Computed values

crystal; symmetry; system; method; remark; result; measured
NbBiBa2O6; P4/mmm, tetragonal; at 8 GPa; PBE; -; atomic volume 15.2 Å³ per atom; -
CrTiCSi; R3m, rhombohedral; under uniaxial strain of -3% in the [0001] direction; MACE-MPA-0 (machine-learned potential); -; atomic volume 11.7 Å³ per atom; -
TaScSn2O6; Pmm2, orthorhombic; -; r2SCAN+rVV10; -; electron effective mass m* 0.34 m_0; -
SnMg2Br6; -; ultrathin sheet, -1.5% in-plane biaxial strain; PBE; -; calculated energy gap 2.91 eV; -
Mn2CaBaO6; P4/mmm, tetragonal; +1.5% biaxial (001) strain at constant perpendicular cell length; PET-OMat-S (machine-learned potential); not the ground state; "E_strained − E_unstrained 4.437 meV/atom; direction-averaged in-plane stress σip (positive for tension) 3.803 GPa"; -
Tl2Ag2AsCl; Pmn2_1, orthorhombic; under uniaxial strain of +2% in the [001] direction; PET-MAD-S 1.6 (machine-learned potential); -; atomic volume 28.1 Å³ per atom; -
Mn2Na3F7; I4/mmm, tetragonal; -; r²SCAN; -; magnetic moment 0.00 μB per atom; -
TiNbSr2O6; P4/mmm, tetragonal; -; MACE-MPA-0 (machine-learned potential); -; "single-crystal elastic constant C44 76.75 GPa; Voigt-Reuss-Hill Poisson ratio ν_VRH 0.275; vL (polycrystal) 7.379 km s⁻¹; shear sound speed (polycrystalline) 4.113 km s⁻¹; ΘD (elastic) 580.3 K"; -
Nb5TaN6; Imm2, orthorhombic; -3% strain along [001], no Poisson relaxation; PBEsol; -; "average DOS within approximately ±0.4 eV of the Fermi level 0.131 states/eV per atom; E_strained − E_unstrained 19.52 meV/atom; applied uniaxial stress (σ > 0 for tension) -19.87 GPa"; -
B2 nickel monoaluminide; -; under uniaxial strain of +1% in the [111] direction; LDA; -; "average DOS within approximately ±0.2 eV of the Fermi level 0.396 states/eV per atom; mean carrier speed at the Fermi energy 7.230 10⁵ m/s; E_strained − E_unstrained 1.280 meV/atom; applied uniaxial stress (σ > 0 for tension) 3.546 GPa"; -
nickel sulfate; Cmcm, orthorhombic; -; LDA; -; magnetic moment 0.33 μB per atom; -
ZrTi3O8; P2/m; -; HSE03; -; calculated energy gap 3.21 eV; -
ScZrRu3Ni3; P-4m2; at 2.5 GPa; PBEsol; -; average DOS within approximately ±0.2 eV of the Fermi level 1.007 states/eV per atom; -
ZrHf2Y; P-6m2, hexagonal; -; PBEsol; -; "average DOS within approximately ±0.2 eV of the Fermi level 0.916 states/eV per atom; mean carrier speed at the Fermi energy 2.670 10⁵ m/s; Voigt–Reuss–Hill shear modulus 47.96 GPa; E_VRH 121.2 GPa; single-crystal elastic constant C11 151.6 GPa; single-crystal elastic constant C12 50.08 GPa"; -
B2Al2P3As; Amm2, orthorhombic; -; PET-OMat-S (machine-learned potential); without LO-TO splitting; top zone-centre optical mode 651 1/cm; -
ZnHgSSe; R3m, rhombohedral; at 4 GPa; PBE; -; "a 3.998 angstrom; lattice parameter c 20.34 angstrom; mass per unit volume 6.669 g cm⁻³; average distance from each atom to its closest neighbor 2.427 angstrom; shortest Zn nearest-neighbour distance 2.393 angstrom; distance from Zn to its farthest first-shell neighbor 2.420 angstrom"; -
mercury sulfide; P6_3mc, hexagonal; -; PET-MAD-S 1.6 (machine-learned potential); -; ΔEf -0.23 eV atom⁻¹; HgS (α (cinnabar), P3121): formation enthalpy = -58.2 kJ/mol (298 K)
ordered Hf0.25Ti0.75O2; Pm, monoclinic; (001) in-plane biaxial strain of -1%; PBE; -; electron effective mass m* 1.91 m_0; -
sodium bismuth titanate; P4mm, tetragonal; (001) in-plane biaxial strain of +0.5%; LDA; without LO-TO splitting; top zone-centre optical mode 807 1/cm; -
Cu2Ni; Fm-3m, cubic; -; PBE; -; atomic volume 13.8 Å³ per atom; -
Ni3Ru3Fe2; Pmmm, orthorhombic; under uniaxial strain of -2.4% in the [010] direction; r²SCAN; -; magnetic moment 0.97 μB per atom; -
La2CoCuSb4; P-4m2; -; PBEsol; -; atomic volume 23.8 Å³ per atom; -
ZnCdMg2O4; P4mm, tetragonal; -; PBE; -; compression modulus 126 GPa; -
SnPb7S4Se4; Cmmm, orthorhombic; -; r²SCAN; doubtful: it includes the strain energy of another functional's geometry; ΔEf -0.65 eV atom⁻¹; -
ordered Sc0.75In0.25N; P-43m, cubic; (111) in-plane biaxial strain of +0.5%; rev-vdW-DF2; doubtful; directionally averaged hole effective mass (harmonic mean) 3.608 m_0; -
SnGaAg2Cu4; Amm2, orthorhombic; (010) in-plane biaxial strain of +1%; r2SCAN+rVV10; -; calculated energy gap 0.00 eV; -
WSeTe; P-3m1, trigonal; -; HSE06@PBE; -; calculated lowest direct bandgap 1.757 eV; -
ordered PbTe0.5Se2.5; C2/c, monoclinic; -; LAK; -; calculated lowest direct bandgap 0.816 eV; -
ordered AlAs0.5Sb0.5; P3m1, trigonal; -; PBE0; -; calculated lowest direct bandgap 1.711 eV; -
magnesium arsenide; Pn-3m, cubic; -; SCAN; -; calculated lowest direct bandgap 1.352 eV; Mg3As2 (cubic, Ia-3): band gap = 2.6 eV
InGa2BN4; P-6m2, hexagonal; -; MACE-MPA-0 (machine-learned potential); doubtful: it includes the strain energy of another functional's geometry; ΔEf 0.55 eV atom⁻¹; -
PtIrTi2Si4; Pm, monoclinic; +1% strain along [010], no Poisson relaxation; PBE; -; "average DOS within approximately ±0.2 eV of the Fermi level 0.470 states/eV per atom; E_strained − E_unstrained 0.869 meV/atom; applied uniaxial stress (σ > 0 for tension) 1.951 GPa"; -